First-principles data

When an O atom (bonded to 1 In, 1 Ga and 1 Zn; 2.73 Å from the defect) at an O vacancy holding one H (charge -1; as H on metal; the missing O was bonded to 1 In, 1 Ga and 2 Zn; nearest metals Zn at 1.8 Å, In at 2.0 Å, Ga at 2.2 Å, Zn at 2.3 Å and In at 3.4 Å) in InGaZnO4 quenched into the amorphous state at 270 K ps⁻¹ is calculated with LAK on r2SCAN geometries (remark: such values missed their lab check; a learned potential made the glass; it may ionize in a larger cell; metals trap two of the electrons, and in HSE06 such forms are almost never as stable as charge +1; includes a lasting rearrangement of the glass), the electric quadrupole coupling constant C_Q of the O-17 nucleus is 5.21 MHz.